Computed values

formula & space group & case & functional & remark & result \\
\hline
amorphous Ga-Zn-O with Ga:Zn = 1:2 & - & Zn atom (neighbours O at 1.89, 1.95 and 2.09 Å; H at 1.61 Å; nearest metal Zn at 2.89 Å; 1.61 Å from the defect) at interstitial H (charge -1; as H on metal; nearest metals Zn at 1.6 Å, Zn at 1.6 Å, Ga at 3.0 Å, Zn at 3.5 Å and Zn at 3.6 Å) & LAK ΔSCF on r²SCAN geometries & not checked against measurements; a learned potential made the glass; usually not the lowest form at this charge; includes a lasting rearrangement of the glass; without the cell's charged background, about 0.2 eV higher per unit of positive charge & ΔE$_B$(Zn 2p) with respect to the pristine-film Zn average -0.08 eV \\
Cl–H bond scission in adsorbed HCl on Ir(111) with a Cl precoverage of 7.8 × 10^14 cm⁻² & - & 1.03 nm² cell & RPBE//rev-vdW-DF2 & the search may have missed a lower arrangement of the layer; it binds differently on the clean surface & change in apparent activation energy relative to the clean surface, both measured from the gas phase 0.98 eV \\
α-Al2O3 & R-3c & N on O's site next to a vacancy of O, net spin 0 μB at charge +3 and 1 μB at charge +2, in a metastable form at charge +3 & HSE06 & a lower electronic state was found; the carrier changes its orbital on the way; one vibration describes it poorly; such barriers missed their lab check, and real ones can be far lower & classical hole capture barrier at charge +2 from the configuration coordinate diagram 0.49 eV \\
GaSb (F-43m) with C on 6.25% of the Sb sites (1.1×10²¹ cm⁻³) & - & periodic array of neutral dopants, at the undoped r2SCAN+rVV10 lattice, no spin-orbit coupling & LAK on r²SCAN geometries & the same calculation in HSE06 missed its lab check & calculated doping-induced band gap change between the host-like band edges -0.487 eV \\